First-principles data

With r²SCAN+rVV10 shifted to the HSE06 gap, we obtain for cesium lithium selenide (CsLiSe) (P4/nmm) an ordinary index n_o at 589 nm (E ⊥ c) of 2.13 and a refractive index along the c axis at 589 nm of 2.12.
Calculations on potassium protactinium fluoride (K2PaF6) (P42/mnm) with r²SCAN shifted to the HSE06 gap yield an ordinary index n_o at 589 nm (E ⊥ c) of 1.41 and a refractive index along the c axis at 589 nm of 1.42.
With r²SCAN shifted to the HSE06 gap, we obtain for Sb3O(PO4)3 (P21/m) an index of refraction at 34° to the a-axis for a wavelength of 589 nm of 1.78, a n at 589 nm along the indicatrix axis 36° from the crystallographic c axis of 1.86 and a n (E ∥ b, λ = 589 nm) of 2.03.
With r²SCAN+rVV10 shifted to the HSE06 gap, we obtain for Tl3PuSb2S6 (P-1) a n at 589 nm along the indicatrix axis 14° from the crystallographic c axis of 3.24, a refractive index for 589 nm light polarised at an angle of 37° to the b-axis of 3.37 and an index of refraction at 48° to the a-axis for a wavelength of 589 nm of 3.40.